DFT results

When a dangling bond on twofold Si-coordinated N with H added near the Si₃N₄/Si(001) interface (3.4 Å into the amorphous Si3N4 from interface 1) is calculated with r²SCAN (remark: one site in one model; this method missed its lab check), the N-H bond length (charge state 0) is 1.022 Å, the harmonic N-H stretch wavenumber (charge state 0) is 3421 cm-1, the anharmonic N-H stretch wavenumber (charge state 0) is 3272 cm-1, the harmonic N-D stretch wavenumber (charge state 0) is 2499 cm-1 and the anharmonic N-D stretch wavenumber (charge state 0) is 2420 cm-1.